Simulation summary

Within transition-state theory on rev-vdW-DF2//r2SCAN+rVV10, the reaction Ti(NMe2)4 → C8H23N4Ti* + H* (by C-H scission; Ti(NMe2)4 = tetrakis(dimethylamido)titanium) at a full inhibitor layer of butanethiol (bound by BuSH → C4H9S* + ½ H2; 5.7 per nm²), less one molecule per cell, on clean (0001) facet of Ru (1.57 nm² supercell, gas pressure 10 Pa) (remark: not checked against measurements; a product has no bond to the surface, and might desorb; an unconfirmed saddle; assumes that the H is carried off; with estimated vibrations) is found to have a log10 of the net rate per site in s⁻¹ at 150 °C, ignoring competing reactions of -27.8, a log10 of the net rate per site in s⁻¹ at 250 °C, ignoring competing reactions of -23.8 and a log10 of the net rate per site in s⁻¹ at 350 °C, ignoring competing reactions of -21.1.

Within transition-state theory on r2SCAN+rVV10, the reaction Mo(PhEt)2 → C16H19Mo* + H* (by C-H scission; Mo(PhEt)2 = bis(ethylbenzene)molybdenum) at a full inhibitor layer of bis(dimethylamino)dimethylsilane (bound by SiMe2(NMe2)2 → SiC6H17N2* + ½ H2; 2.0 per nm²) on clean (110) facet of Mo (1.54 nm² supercell, gas pressure 10 Pa) (remark: not checked against measurements; a structure isn't fully relaxed; assumes that the H is carried off; the inhibitors move aside, over an unknown barrier; with estimated vibrations) is found to have a log10 of the net rate per site in s⁻¹ at 150 °C, ignoring competing reactions of -6.0, a log10 of the net rate per site in s⁻¹ at 250 °C, ignoring competing reactions of -5.3 and a log10 of the net rate per site in s⁻¹ at 350 °C, ignoring competing reactions of -4.8.

Within transition-state theory on rev-vdW-DF2//r2SCAN+rVV10, the reaction O-H* + MoO2Cl2 → O-MoO2Cl* + HCl at a full inhibitor layer of tris(dimethylamino)(methyl)silane (bound by SiMe(NMe2)3 + H* → SiC5H15N2* + C2H7N; 1.4 per nm²) on amorphous SiO2 with 4.1 OH/nm² (1.45 nm² supercell, gas pressure 10 Pa) (remark: not checked against measurements; one patch of a glass that a learned potential made; the slab has a lower form; with estimated vibrations) is found to have a log10 of the net rate per site in s⁻¹ at 250 °C, ignoring competing reactions of -2.8, a log10 of the net rate per site in s⁻¹ at 400 °C, ignoring competing reactions of -2.5 and a log10 of the net rate per site in s⁻¹ at 550 °C, ignoring competing reactions of -2.3.

Within transition-state theory on r2SCAN+rVV10, the reaction [C2H3O2]* + MoOF4 → F* + [C2H3O2]MoOF3* at a full inhibitor layer of acetic acid (bound by AcOH → C2H3O2* + ½ H2; 5.6 per nm²) on bare TiN(100) slab (1.78 nm² supercell, gas pressure 10 Pa) (remark: not checked against measurements; each molecule is taken to wait as the bound ion; its electronic state is in doubt; the adsorbed precursor is ionized, so this holds only at about one per cell; the product can fall back, so it assumes a further step that takes 1 s; with estimated vibrations) is found to have a log10 of the net rate per site in s⁻¹ at 250 °C, ignoring competing reactions of -1.5, a log10 of the net rate per site in s⁻¹ at 400 °C, ignoring competing reactions of -4.0 and a log10 of the net rate per site in s⁻¹ at 550 °C, ignoring competing reactions of -5.8.

The reaction Hf(NMe2)4 → Hf(NMe2)3* + NMe2* (Hf(NMe2)4 = tetrakis(dimethylamido)hafnium) at a full inhibitor layer of HCOOH (bound by HCOOH → CHO2* + ½ H2; 6.7 per nm²) on clean (111) facet of Cu (1.48 nm² supercell, gas pressure 10 Pa) was studied in transition-state theory on r2SCAN+rVV10 (remark: not checked against measurements; a lower path may exist; the inhibitors move aside, over an unknown barrier; the product can fall back, so it assumes a further step that takes 1 s; with estimated vibrations), where its log10 of the net rate per site in s⁻¹ at 150 °C, ignoring competing reactions equals -4.6, its log10 of the net rate per site in s⁻¹ at 250 °C, ignoring competing reactions equals -7.2 and its log10 of the net rate per site in s⁻¹ at 350 °C, ignoring competing reactions equals -9.0.

The reaction N-H* + MoO2(acac)2 → N-MoO2(acac)* + Hacac (MoO2(acac)2 = bis(acetylacetonato)dioxomolybdenum) at a full inhibitor layer of acetylacetone (enol) (bound by Hacac + NH2* → C5H7O2* + NH3; 3.4 per nm²), less one molecule per cell, on amorphous Si3N4 with surface densities of 4.3 NH2 and 4.3 NH per nm² (1.16 nm² supercell, gas pressure 10 Pa) was studied in transition-state theory on r2SCAN+rVV10 (remark: not checked against measurements; crowded by its periodic images; its edge-sharing tetrahedra may be unusually reactive; one patch of a glass that a learned potential made; the slab has a lower form; with estimated vibrations), where its log10 of the net rate per site in s⁻¹ at 150 °C, ignoring competing reactions equals -15.5, its log10 of the net rate per site in s⁻¹ at 250 °C, ignoring competing reactions equals -13.2 and its log10 of the net rate per site in s⁻¹ at 350 °C, ignoring competing reactions equals -11.5.

Within transition-state theory on rev-vdW-DF2//r2SCAN+rVV10, the reaction Ru(tmm)(CO)3 → Ru(tmm)(CO)2* + CO (Ru(tmm)(CO)3 = tricarbonyl(trimethylenemethane)ruthenium) on amorphous Al2O3 with 7.2 OH per nm² (1.11 nm² cell, gas at 10 Pa) (remark: this method missed its lab check on sticking probabilities; a lower path may exist; one patch of a glass that a learned potential made; the slab has a lower form) is found to have a log10 of the net rate per site in s⁻¹ at 150 °C, ignoring competing reactions of -11.5, a log10 of the net rate per site in s⁻¹ at 250 °C, ignoring competing reactions of -9.3, a log10 of the net rate per site in s⁻¹ at 350 °C, ignoring competing reactions of -7.9 and a log10 of the net rate per site in s⁻¹ at 450 °C, ignoring competing reactions of -6.8.

The reaction O-[C4H13NSi]* + HfCl4 → O-HfCl3* + [C4H13NSi]Cl at a full inhibitor layer of bis(dimethylamino)dimethylsilane (bound by SiMe2(NMe2)2 + 2 H* → SiC4H13N* + C2H7N; 2.0 per nm²), less one molecule per cell, on amorphous WO3 with an OH density of 4.1 nm⁻², as a model of native W oxide (1.46 nm² supercell, gas pressure 10 Pa) was studied in transition-state theory on rev-vdW-DF2//r2SCAN+rVV10 (remark: not checked against measurements; an upper limit; assumes that the by-product leaves freely; one patch of a glass that a learned potential made; the final products' energy is unknown; the product isn't quite the equation's; with estimated vibrations), where its log10 of the net rate per site in s⁻¹ at 150 °C, ignoring competing reactions equals -24.8, its log10 of the net rate per site in s⁻¹ at 250 °C, ignoring competing reactions equals -17.6 and its log10 of the net rate per site in s⁻¹ at 350 °C, ignoring competing reactions equals -12.8.

Within transition-state theory on r2SCAN+rVV10, the reaction HfCp(NMe2)3 → C11H22HfN3* + H* (by C-H scission; HfCp(NMe2)3 = (cyclopentadienyl)tris(dimethylamido)hafnium) at a full inhibitor layer of ethanethiol (bound by EtSH → C2H5S* + ½ H2; 6.1 per nm²) on clean (110) facet of W (1.48 nm² supercell, gas pressure 10 Pa) (remark: not checked against measurements; a product has no bond to the surface, and might desorb; an unconfirmed saddle; with estimated vibrations) is found to have a log10 of the net rate per site in s⁻¹ at 150 °C, ignoring competing reactions of -32.2, a log10 of the net rate per site in s⁻¹ at 250 °C, ignoring competing reactions of -27.4 and a log10 of the net rate per site in s⁻¹ at 350 °C, ignoring competing reactions of -24.1.

Within transition-state theory on ωB97M-V//r2SCAN+rVV10, the reaction O-H* + HfCl4 → O-HfCl3* + HCl at a full inhibitor layer of aniline (bound by aniline + OH* → C6H6N* + H2O; 4.2 per nm²) on amorphous HfO2 with 6.7 OH/nm² (1.19 nm² supercell, gas pressure 10 Pa) (remark: not checked against measurements; one patch of a glass that a learned potential made; with estimated vibrations) is found to have a log10 of the net rate per site in s⁻¹ at 150 °C, ignoring competing reactions of -4.3, a log10 of the net rate per site in s⁻¹ at 250 °C, ignoring competing reactions of -3.9 and a log10 of the net rate per site in s⁻¹ at 350 °C, ignoring competing reactions of -3.6.